HSE06 gives P replacing N neighboring P replacing N in wurtzite gallium nitride (charge +1, spin 1/2, about Cs symmetry, nucleus: Ga with 3 N at 1.92 Å and 1 P at 2.29 Å, 2.29 Å from the atom with the most spin, mean of 2 alike) (remark: this charge is never the stable one; the isotropic part lacks core polarization) a principal ⁶⁹Ga hyperfine value (smallest in size) of 22.1 MHz, a principal ⁶⁹Ga hyperfine value (middle in size) of 23.4 MHz and a principal ⁶⁹Ga hyperfine value (largest in size) of 93.2 MHz.